Simulation summary

When a (111) superlattice of perovskite SrTiO3 and BaTiO3 (3 and 1 cation planes in turn, stress-free) is calculated with r2SCAN+rVV10 (remark: not checked against measurements), the formation energy relative to 0.75 perovskite SrTiO3 + 0.25 perovskite BaTiO3 is 26.7 meV per formula unit.